{"formula": "orthorhombic Ba3SiI2", "sg": "No. 71", "xc": "DFT-PBEsol", "formation energy per atom [eV/atom]": -1.2}
{"formula": "orthorhombic Y3Ir", "sg": "No. 63", "case": "at 8 GPa", "xc": "DFT (LDA)", "DOS within ~0.2 eV of EF [states/eV per atom]": 1.066}
{"formula": "tetragonal Ce2AsCl2I", "sg": "No. 99", "case": "+3% uniaxial strain along [001]", "xc": "DFT (LDA)", "calculated band gap [eV]": 0.0}
{"formula": "Ge2PbC2", "sg": "Ima2", "xc": "PET-MAD-S 1.6 (machine-learned potential)", "average volume per atom [Å³ per atom]": 18}
{"formula": "triclinic C12H24N2S2", "sg": "No. 2", "case": "at 4.5 GPa", "xc": "r2SCAN+D3(BJ)", "conduction-band effective mass [m_0]": 2.50}
{"formula": "tetragonal TiIr2", "sg": "No. 141", "xc": "DFT-r2SCAN", "DOS within ~0.4 eV of EF [states/eV per atom]": 0.629}
{"formula": "trigonal VTi4S6Se4", "sg": "No. 156", "case": "on the lattice of VSn4S6Se4", "xc": "DFT-HSE06", "DOS within ~0.4 eV of EF [states/eV per atom]": 0.136, "degree of spin polarisation around EF [%]": 56.37, "largest on-site spin moment [μB]": 1.852}
{"formula": "trigonal ScIn5B2N8", "sg": "No. 156", "xc": "DFT-r2SCAN", "directional harmonic mean hole mass ⟨1/mh*⟩⁻¹ [m_0]": 0.348}
{"formula": "triclinic HgGa2Te2Se2", "sg": "No. 1", "xc": "DFT (LDA)", "directional harmonic mean hole mass ⟨1/mh*⟩⁻¹ [m_0]": 0.181}
{"formula": "orthorhombic C5H7Br2N5", "sg": "No. 62", "xc": "r2SCAN+D3(BJ)", "formation energy per atom [eV/atom]": -0.3}
{"formula": "trigonal GeSi5", "sg": "No. 156", "case": "+1.2% uniaxial strain along [11-20]", "xc": "B3LYP", "calculated direct band gap [eV]": 1.898}
{"formula": "1T-Sc2CCl2", "sg": "No. 164", "xc": "r2SCAN+D3(BJ)", "average volume per atom [Å³ per atom]": 18}
{"formula": "RePt3O6", "sg": "Cmmm", "xc": "SOGGA", "average volume per atom [Å³ per atom]": 11}
{"formula": "orthorhombic Ti5Ga3", "sg": "No. 65", "xc": "TM", "DOS within ~0.2 eV of EF [states/eV per atom]": 0.902}
{"formula": "cubic NiCu", "sg": "No. 221", "xc": "MS-B86bl", "total magnetic moment per atom [μB per atom]": 0.1}
{"formula": "trigonal Ru3RhCo6", "sg": "No. 156", "case": "+1.5% uniaxial strain along [1-100]", "xc": "DFT-PBEsol", "unit-cell parameter a [angstrom]": 2.618, "lattice parameter c [angstrom]": 20.05, "volumetric mass density [g/cm3]": 10.71, "average distance from each atom to its closest neighbor [angstrom]": 2.470, "shortest Rh–X distance (X in the first shell) [angstrom]": 2.565, "maximum distance from Rh to its first-shell neighbors [angstrom]": 2.659}
{"formula": "tetragonal AgSc4AlSe8", "sg": "No. 111", "case": "+2.4% uniaxial strain along [100]", "xc": "OFR2", "directional harmonic mean hole mass ⟨1/mh*⟩⁻¹ [m_0]": 1.520}
{"formula": "ZrICl", "sg": "P1", "case": "Cm order", "xc": "rVV10", "average volume per atom [Å³ per atom]": 29}
{"formula": "monoclinic AgNiF4", "sg": "No. 14", "case": "spins parallel", "xc": "PBEsol+U", "average volume per atom [Å³ per atom]": 12}
{"formula": "rhombohedral Ge2O3H2", "sg": "No. 148", "xc": "GW (G0W0@PBEsol)", "calculated direct band gap [eV]": 7.434, "median photon energy of the optical transitions [eV]": 12.97}
{"formula": "tetragonal PdPt4Ni3", "sg": "No. 139", "case": "+1.5% biaxial strain in the (110) plane", "xc": "PBEsol+DMFT", "max. long-lived d moment (PM state) [μB]": 0.435, "largest equal-time local magnetic moment of any d shell [μB]": 1.075, "quasiparticle mass enhancement": 1.603}
{"formula": "tetragonal LiAgSn2Te2F2", "sg": "No. 115", "xc": "DFT-r2SCAN", "conduction-band effective mass [m_0]": 0.25}
{"formula": "Ru3Rh2Co2", "sg": "C2/m", "xc": "MACE-MPA-0 (machine-learned potential)", "bulk modulus B0 [GPa]": 269}
{"formula": "rhombohedral PtZr3S6Se2", "sg": "No. 166", "xc": "LAK", "directional harmonic mean hole mass ⟨1/mh*⟩⁻¹ [m_0]": 0.562}
{"formula": "cubic Ca6Tl2O", "sg": "No. 225", "xc": "DFT-PBEsol", "lowest optical-branch frequency at the BZ center (negative for an imaginary mode) [1/cm]": -40.97}
{"formula": "hexagonal Co2B3", "sg": "No. 194", "xc": "DFT-r2SCAN", "single-crystal elastic constant C33 [GPa]": 627.5, "single-crystal elastic constant C44 [GPa]": 205.4, "polycrystalline Poisson's ratio ν (Hill average)": 0.321, "polycrystalline longitudinal sound velocity [km/s]": 8.226, "isotropic aggregate VS [km/s]": 4.221, "θD from the mean sound velocity [K]": 705.6}
{"formula": "tetragonal Fr2AsOF5", "sg": "No. 107", "case": "at 6 GPa", "xc": "DFT-HSE06", "remark": "doubtful: two programs disagree under PBEsol", "shortest As–X distance (X in the first shell) [angstrom]": 1.646}
{"formula": "orthorhombic Ti3Sn", "case": "at 12 GPa", "xc": "DFT-HSE06", "calculated band gap [eV]": 0.0}
{"formula": "RbCuInF6", "sg": "P312", "xc": "SevenNet-l3i5 (machine-learned potential)", "lowest optical-branch frequency at the BZ center (negative for an imaginary mode) [1/cm]": -113.5}
{"formula": "orthorhombic HfTi7N8O4", "sg": "No. 44", "case": "on the lattice of HfZr7N8O4", "xc": "DD-PBE0", "calculated band gap [eV]": 1.9}
{"formula": "orthorhombic ordered MgSb0.5As1.5", "sg": "No. 36", "xc": "DFT-PBEsol", "bulk modulus B0 [GPa]": 47}
{"formula": "tetragonal HfAu2", "sg": "No. 139", "xc": "DFT-PBEsol", "calculated band gap [eV]": 0.0}